With PBEsol, we obtain for the neutral N interstitial in MnP-type PdGe (Pnma, no. 62) (32-atom supercell) a largest host-atom relaxation distance of 0.503 Å.
Calculations on a neutral Al interstitial in Ga2Al2P3Sb (R3m) (32-atom cell) with LDA yield a largest host-atom relaxation distance of 2.522 Å.